Calculations on the reaction Ge2H6(g) + H* → GeH3* + GeH4(g) (exchange with a surface group; the molecule's Ge atom gives one of its own H atoms to the leaving group, and takes the surface's) at a surface Si atom that is rebonded to a step on H-covered Si(001)-2×1 with rebonded SB steps (surface cell area 4.73 nm²) with HSE06-D3(BJ)//r2SCAN+rVV10 (remark: not checked against measurements; the saddle covers only part of the step) yield a transition-state energy relative to the adsorbed state of 1.59 eV, a TS energy vs. separated reactants of 1.07 eV, a backward barrier from the adsorbed products of 1.63 eV and an Ea,overall incl. desorption (largest energy increase from any state to a later one) of 1.59 eV.
With HSE06 on r2SCAN geometries, we obtain for an O atom (bonded to 1 Ga and 3 Zn at 1.83 to 2.32 Å) in a-Ga-Zn-O (cation ratio Ga:Zn = 5:1) (defect-free, melt-quenched sample 1) (remark: such values missed their lab check; a learned potential made the glass; the sign means little, as η is near 1) a NQCC C_Q for ¹⁷O of 3.77 MHz.
With ωB97M-V/SMD//B3LYP-D4, we obtain for the third transition state in the aqueous cleavage of the Si-O bond of SiF3-OSi(CH3)3 (a cluster model of a silylated oxide or low-k film) by HF (3 further explicit waters, etchant at 1 mol/L, associative path; at this point: Si-O breaks and H transfer) a Wiberg index of the scissile Si–O bond to the leaving group of 0.04, an IAO partial charge of the central Si of 2.05 e and a net atomic charge of the leaving O from IAO population analysis of -0.90 e.
With transition-state theory on rev-vdW-DF2//r2SCAN+rVV10, we obtain for Mo(CO)6 adsorbed on a full inhibitor layer of CF3COOH (bound by CF3COOH → C2OF3* + O* + ½ H2; 3.4 per nm²) on bare W(110) slab (1.48 nm² supercell, gas pressure 10 Pa) (remark: not checked against measurements; with estimated vibrations) a log10 of the equilibrium fractional coverage of the molecular (non-dissociated) precursor state at 250 °C, ignoring its reactions of -15.6.